- Mg2C [Fm-3m], -1.5% biaxial strain in the (001) plane: PBEsol calculated smallest direct gap 1.661 eV
- Co2ZrSi2 [I4/mmm]: RPA@r²SCAN formation energy -0.70 eV/atom
- Si4Ge3Sn [Pmm2], (010) biaxial strain, ε = +1.5%: PBEsol calculated band gap 0.21 eV
- Zr6Zn7 [R-3m]: r²SCAN density 7.258 g/cm³, mean distance to the nearest neighbour 2.733 Å, lattice constant a 5.277 Å, mean distance from the Zr site to its first shell of neighbours 3.115 Å
- TiNbSi2As2 [P4mm]: HSEsol bulk modulus 165 GPa
- MgHg2Zn2Se5 [C222_1]: PET-OMat-S (machine-learned potential) shear modulus (Hill average) 18.73 GPa, Young's modulus (Hill average) 49.62 GPa, Poisson's ratio (Hill average) 0.325, longitudinal speed of sound in a polycrystal 3.515 km/s, transverse speed of sound in a polycrystal 1.790 km/s, elastic Debye temperature 199.0 K
- Ta4NbMo [Amm2]: AM05 density of states within about 0.2 eV of the Fermi level 1.174 states/eV per atom
- SrSnF6 [R-3m]: PBEsol density 4.834 g/cm³, mean distance to the nearest neighbour 2.062 Å, lattice constant a 7.266 Å, lattice constant c 7.220 Å, mean distance from the Sn site to its 6 nearest neighbours 1.976 Å